First-principles data

[r2SCAN+rVV10 shifted to the HSE06 gap] Cs5NpS6 (C2/m): calculated absorption onset energy minus bandgap = 0.43 eV, direct absorption onset at α = 10 μm⁻¹ = 2.34 eV, α at 589 nm (direct transitions only) = 0.13 per μm, theoretical maximum power conversion efficiency of a 0.5 μm thick solar cell from direct absorption = 14.0 %
[r2SCAN+rVV10] Rb6Au2ICl3 (C2/m): distance to the convex hull = 52 meV per atom, crystal binding energy relative to isolated atoms = 2.96 eV atom⁻¹, density ρ = 4.05 g/cm³, ΔEf with SOC = -1.436 eV atom⁻¹
[r2SCAN] NbTiZr2N (P4/mmm): volume per atom = 17 Å³ per atom
[r2SCAN] CaTi2O2(PO4)2 (Fdd2): Bader partial charge averaged over Ca sites = 1.70 e, Bader partial charge averaged over Ti sites = 2.36 e, Bader partial charge averaged over P sites = 3.89 e, Bader partial charge averaged over O sites = -1.42 e